Formula; Space group; Method; Result
K2CuTe2; C2/m, No. 12; r2SCAN+rVV10; "3p orbital population per K atom (occupied states) 6.0; K 3p-band center vs. EF (occupied states) -14.17 eV; 3d orbital population per Cu atom (occupied states) 9.8; Cu 3d-band center vs. EF (occupied states) -2.58 eV; 5s orbital population per Te atom (occupied states) 1.8; Te 5s-band center vs. EF (occupied states) -10.57 eV"
TiNbGa2; Amm2, No. 38; r2SCAN meta-GGA; "4p orbital population per Ga atom (occupied states) 2.4; Ga 4p-band center vs. EF (occupied states) -2.92 eV"
Sc3Ni8Ge; R3m; r2SCAN meta-GGA; "4p orbital population per Ge atom (occupied states) 3.1; Ge 4p-band center vs. EF (occupied states) -4.07 eV"
AgI4; P1, No. 1; r2SCAN+rVV10; "4d orbital population per Ag atom (occupied states) 9.9; occupied Ag 4d band centre relative to the VBM -3.02 eV; 5p orbital population per I atom (occupied states) 5.1; occupied I 5p band centre relative to the VBM -2.20 eV"
MgAg6Ga8; R-3, No. 148; r2SCAN meta-GGA; "4d orbital population per Ag atom (occupied states) 9.8; Ag 4d-band center vs. EF (occupied states) -5.29 eV; 4s orbital population per Ga atom (occupied states) 1.2; Ga 4s-band center vs. EF (occupied states) -6.34 eV; 4p orbital population per Ga atom (occupied states) 2.3; Ga 4p-band center vs. EF (occupied states) -3.94 eV"
Hf3Co8Ga; R3m, No. 160; r2SCAN meta-GGA; "5d orbital population per Hf atom (occupied states) 3.2; Hf 5d-band center vs. EF (occupied states) -2.86 eV; 3d orbital population per Co atom (occupied states) 7.8; Co 3d-band center vs. EF (occupied states) -2.51 eV; 4s orbital population per Ga atom (occupied states) 1.2; Ga 4s-band center vs. EF (occupied states) -7.40 eV"
C12H18Cu4I4N4; P-1, No. 2; r2SCAN+rVV10; "2p orbital population per N atom (occupied states) 3.4; occupied N 2p band centre relative to the VBM -6.23 eV; 1s orbital population per H atom (occupied states) 0.7; occupied H 1s band centre relative to the VBM -6.73 eV; 3d orbital population per Cu atom (occupied states) 9.8; occupied Cu 3d band centre relative to the VBM -1.42 eV"
Nb6GeSb; Pm-3, No. 200; r2SCAN meta-GGA; "5s orbital population per Sb atom (occupied states) 1.3; Sb 5s-band center vs. EF (occupied states) -10.67 eV; 5p orbital population per Sb atom (occupied states) 3.3; Sb 5p-band center vs. EF (occupied states) -4.22 eV"
silver metavanadate; R-3, No. 148; r2SCAN meta-GGA; "4d orbital population per Ag atom (occupied states) 9.8; occupied Ag 4d band centre relative to the VBM -1.82 eV; 3d orbital population per V atom (occupied states) 2.9; occupied V 3d band centre relative to the VBM -4.14 eV; 2p orbital population per O atom (occupied states) 4.8; occupied O 2p band centre relative to the VBM -3.56 eV"
ScFeCoB2; I-4m2, No. 119; r2SCAN meta-GGA; "2p orbital population per B atom (occupied states) 2.7; B 2p-band center vs. EF (occupied states) -3.70 eV"
Ba2MgPd; R3m, No. 160; r2SCAN+rVV10; "5p orbital population per Ba atom (occupied states) 6.0; Ba 5p-band center vs. EF (occupied states) -14.50 eV; 4d orbital population per Pd atom (occupied states) 9.7; Pd 4d-band center vs. EF (occupied states) -2.95 eV"
YAuIn2; I4/mmm, No. 139; r2SCAN meta-GGA; "4d orbital population per Y atom (occupied states) 2.3; Y 4d-band center vs. EF (occupied states) -2.54 eV; 5d orbital population per Au atom (occupied states) 9.6; Au 5d-band center vs. EF (occupied states) -4.96 eV; 5s orbital population per In atom (occupied states) 1.2; In 5s-band center vs. EF (occupied states) -5.55 eV"
ZrMnP; P21/m, No. 11; r2SCAN meta-GGA; "4d orbital population per Zr atom (occupied states) 3.3; Zr 4d-band center vs. EF (occupied states) -2.82 eV; 3d orbital population per Mn atom (occupied states) 5.8; Mn 3d-band center vs. EF (occupied states) -2.38 eV; 3p orbital population per P atom (occupied states) 3.8; P 3p-band center vs. EF (occupied states) -4.79 eV"
YRh2Si4; Pnma, No. 62; r2SCAN meta-GGA; "4d orbital population per Y atom (occupied states) 2.5; Y 4d-band center vs. EF (occupied states) -3.56 eV; 4d orbital population per Rh atom (occupied states) 8.4; Rh 4d-band center vs. EF (occupied states) -3.80 eV; 3p orbital population per Si atom (occupied states) 2.7; Si 3p-band center vs. EF (occupied states) -4.20 eV"
YScSe3; C2/m, No. 12; r2SCAN+rVV10; "4d orbital population per Y atom (occupied states) 1.8; 3d orbital population per Sc atom (occupied states) 1.6; 4p orbital population per Se atom (occupied states) 4.7; occupied Se 4p band centre relative to the VBM -2.26 eV"
Y3RuPt2In2Sn; Amm2, No. 38; r2SCAN meta-GGA; "5p orbital population per Sn atom (occupied states) 2.8; Sn 5p-band center vs. EF (occupied states) -2.97 eV"
Mg2InGa2; P4/mbm, No. 127; r2SCAN meta-GGA; "4p orbital population per Ga atom (occupied states) 2.7; Ga 4p-band center vs. EF (occupied states) -3.20 eV"
C10H8F5O4Re; P-1, No. 2; r2SCAN+rVV10; "2p orbital population per O atom (occupied states) 4.6; occupied O 2p band centre relative to the VBM -3.54 eV; 2p orbital population per F atom (occupied states) 5.2; occupied F 2p band centre relative to the VBM -5.88 eV"
Fr2TlScF6; Fm-3m; r2SCAN meta-GGA; "6s orbital population per Tl atom (occupied states) 1.9; occupied Tl 6s band centre relative to the VBM -1.83 eV; 6p orbital population per Tl atom (occupied states) 0.5; occupied Tl 6p band centre relative to the VBM -3.68 eV; 3d orbital population per Sc atom (occupied states) 1.1; occupied Sc 3d band centre relative to the VBM -3.08 eV"
K2UMoO6; I4/mmm, No. 139; r2SCAN+U; "4d orbital population per Mo atom (occupied states) 3.7; occupied Mo 4d band centre relative to the VBM -3.69 eV; 2p orbital population per O atom (occupied states) 4.7; occupied O 2p band centre relative to the VBM -3.32 eV"
C12H14F3NO4SSn; P-1, No. 2; r2SCAN+rVV10; "2p orbital population per N atom (occupied states) 3.5; occupied N 2p band centre relative to the VBM -4.24 eV; 1s orbital population per H atom (occupied states) 0.7; occupied H 1s band centre relative to the VBM -5.22 eV; 5s orbital population per Sn atom (occupied states) 1.7; occupied Sn 5s band centre relative to the VBM -4.07 eV"
Sc6SnSi2; Immm; r2SCAN meta-GGA; "3p orbital population per Si atom (occupied states) 3.3; Si 3p-band center vs. EF (occupied states) -2.94 eV"
zirconium titanate; I41/a, No. 88; r2SCAN meta-GGA; "4d orbital population per Zr atom (occupied states) 1.7; occupied Zr 4d band centre relative to the VBM -3.43 eV; 3d orbital population per Ti atom (occupied states) 2.0; occupied Ti 3d band centre relative to the VBM -3.03 eV; 2p orbital population per O atom (occupied states) 4.9; occupied O 2p band centre relative to the VBM -2.39 eV"
ScMnNiP2; I-4m2, No. 119; r2SCAN meta-GGA; "3p orbital population per P atom (occupied states) 3.8; P 3p-band center vs. EF (occupied states) -5.39 eV"
C17H12ClNO2; P-1, No. 2; r2SCAN+rVV10; "2p orbital population per N atom (occupied states) 3.4; occupied N 2p band centre relative to the VBM -6.96 eV; 3p orbital population per Cl atom (occupied states) 5.1; occupied Cl 3p band centre relative to the VBM -3.87 eV"
Tl12O5Se; C2/m, No. 12; r2SCAN+rVV10; "4p orbital population per Se atom (occupied states) 4.5; occupied Se 4p band centre relative to the VBM -2.28 eV"
LaAu11Ga; C2/m, No. 12; r2SCAN meta-GGA; "5d orbital population per La atom (occupied states) 2.0; La 5d-band center vs. EF (occupied states) -3.45 eV; 4f orbital population per La atom (occupied states) 0.2; La 4f-band center vs. EF (occupied states) -2.51 eV; 5d orbital population per Au atom (occupied states) 9.7; Au 5d-band center vs. EF (occupied states) -4.56 eV"
Y4AlSiO8N; P21/c, No. 14; r2SCAN meta-GGA; "2p orbital population per O atom (occupied states) 5.0; occupied O 2p band centre relative to the VBM -2.57 eV; 2p orbital population per N atom (occupied states) 4.5; occupied N 2p band centre relative to the VBM -1.50 eV"
α-calcium borohydride; Fddd, No. 70; r2SCAN meta-GGA; "2p orbital population per B atom (occupied states) 2.8; occupied B 2p band centre relative to the VBM -1.21 eV; 1s orbital population per H atom (occupied states) 1.0; occupied H 1s band centre relative to the VBM -2.38 eV"
Na3PaHf2Te6; P-1, No. 2; r2SCAN+rVV10; "6d orbital population per Pa atom (occupied states) 2.7; 5f orbital population per Pa atom (occupied states) 1.9; Pa 5f-band center vs. EF (occupied states) -0.89 eV; 5d orbital population per Hf atom (occupied states) 3.0; Hf 5d-band center vs. EF (occupied states) -2.89 eV; 5s orbital population per Te atom (occupied states) 1.7"
AuSbF6; P-1, No. 2; r2SCAN meta-GGA; "5d orbital population per Au atom (occupied states) 9.7; occupied Au 5d band centre relative to the VBM -0.75 eV; 5s orbital population per Sb atom (occupied states) 0.6; occupied Sb 5s band centre relative to the VBM -9.80 eV; 5p orbital population per Sb atom (occupied states) 0.8; occupied Sb 5p band centre relative to the VBM -6.51 eV"
KSrCrBr6; P-31c, No. 163; r2SCAN+U+rVV10; "3p orbital population per K atom (occupied states) 6.0; occupied K 3p band centre relative to the VBM -11.87 eV; 3d orbital population per Cr atom (occupied states) 4.5; occupied Cr 3d band centre relative to the VBM -1.98 eV; 4p orbital population per Br atom (occupied states) 5.6; occupied Br 4p band centre relative to the VBM -1.29 eV"